| formula | space group | case | functional | result |
|---|---|---|---|---|
| ThPo2Br2 | C2/m | - | PBEsol | mean atomic volume 34.9 A^3/atom |
| CaLa2Pd | Pnma | - | PBEsol | enthalpy of formation -0.37 eV atom⁻¹ |
| CdZnSi2As4 | I-4 | - | SevenNet-l3i5 (machine-learned potential) | Debye temperature Θ_D from the average sound velocity 252.3 K |
| In3Ga2As2Sb3 | R3m | - | r2SCAN | lattice parameter along the a axis 4.393 Å; c lattice constant 53.82 Å; calculated density 5.534 g cm⁻³; nearest-neighbor distance averaged over all atoms 2.619 Å; shortest interatomic contact 2.460 Å |
| Ni2La2O5 | P4_2/m | - | HSE06 | calculated smallest direct gap 3.352 eV |
| CdNaSbS3 | C2/c | (001) facet, 16.5 Å film | LAK | electron affinity (EA) 2.55 eV |
| GaCo2Ir | F-43m | (110) facet, 4.1 Å film | HSE12s | calculated band gap E_g 0.00 eV |
| Rh5Ge2Si | Pbam | (100) facet, 8.1 Å film | HISS | DOS within ~0.2 eV of E_F 0.508 states/eV per atom |